Ge2SiN4 (space group Pm) | DFT (PBEsol) | average volume per atom: 12 Å^3/atom
TiO2 (space group P42/nmc) | GW (G₀W₀@PBE) | calculated E_g (direct): 3.956 eV [measured: TiO2 (anatase, I41/amd): smallest direct gap 3.5 eV]
ordered In0.5Al0.5B2Sb3 (space group Cm) | DFT (PBE) | average volume per atom: 23 Å^3/atom
La2NiTi3O10 (space group I-4m2), under biaxial strain of +1.5% in the (110) plane | DFT (PBEsol) | lattice constant a: 3.796 Å | c lattice constant: 26.19 Å | crystal density: 5.636 g/cm³ | average nearest-neighbor distance: 1.980 Å | shortest O–neighbor distance in the first coordination shell: 1.826 Å | maximum first-shell O–neighbour separation r_max: 1.957 Å
ordered InSe0.5S0.5 (space group R3m), under biaxial strain of +1.5% in the (0001) plane | optB88-vdW | average volume per atom: 30 Å^3/atom
PtSi (space group Pmmn), in the NiSi lattice | r2SCAN meta-GGA | density of states within about 0.2 eV of the Fermi energy: 0.084 states/eV per atom
CrO3 (space group Ama2) | vdW-DF2 (remark: doubtful: the k-points may have missed a band edge, or a crossing of bands) | electron band mass: 6.19 m₀
AgIn3 (space group I4/mmm) | DFT (PBEsol) | lattice constant a: 4.471 Å | c lattice constant: 8.938 Å | crystal density: 8.406 g/cm³ | average nearest-neighbor distance: 3.161 Å
GaBN2 (space group P-6m2) | HSE06 hybrid DFT | calculated band-gap energy: 2.5 eV
Ca3Zn6As3BiP2 (space group P31m), uniaxial [11-20] strain of +1.6%, laterally clamped | DFT (PBE) | average nearest-neighbor distance: 2.612 Å | shortest Zn–neighbor distance in the first coordination shell: 2.450 Å | maximum first-shell Zn–neighbour separation r_max: 2.968 Å
ordered LiTa0.5Nb0.5O3 (space group R3), under biaxial strain of +2.4% in the (0001) plane | r2SCAN meta-GGA | lattice constant a: 5.256 Å | c lattice constant: 13.66 Å | crystal density: 5.849 g/cm³ | average nearest-neighbor distance: 1.947 Å | shortest O–neighbor distance in the first coordination shell: 1.900 Å | maximum first-shell O–neighbour separation r_max: 2.290 Å
CaH12O6I2 (space group P321) | DFT-LDA | electron band mass: 0.39 m₀
ErMnAs3 (space group Pbcm) | DFT (PBE) | ΔE_f: -0.7 eV/atom
HfSi5N8 (space group Pm) | GFN1-xTB (tight binding) (remark: doubtful) | electron band mass: 6.01 m₀
RhO2, sheet, +2% biaxial strain in its plane | DFT (PBE) | calculated band-gap energy: 0.0 eV
BeCd4Zn3S8 (space group Pm) | MACE-MPA-0+D3(BJ) (machine-learned potential) | wavenumber of the lowest-lying optical phonon at the Brillouin zone centre (negative if imaginary): 34.05 cm⁻¹